* C₁₂H₁₂S₄ [P2₁/c], at 6 GPa: rVV10 (remark: doubtful: the cell isn't fully relaxed; without LO-TO splitting) highest optical phonon frequency at Γ 3069 1/cm
* HfV₃In₂C₂ [P3m1]: PET-OMAD-S (machine-learned potential) (remark: without LO-TO splitting) highest optical phonon frequency at Γ 684 1/cm